DFT results

Crystal	System	Functional	Remark	Result
one bromine atom introduced into the amorphous Ti42Si8N50 structure	average over simulation cells	DFT-r2SCAN	not checked against measurements; an unconverged hop may be higher; leaves out a cell with no converged saddle; a learned potential made the glass	zero-point correction to the activation energy of permeation (from Br2 gas) 0.02 eV
one oxygen atom introduced into the amorphous Ru46W28N26 structure	average over simulation cells	DFT-r2SCAN	not checked against measurements; leaves out a cell with no converged saddle; a learned potential made the glass	zero-point correction to the activation energy of permeation (from triplet O2 gas) 0.03 eV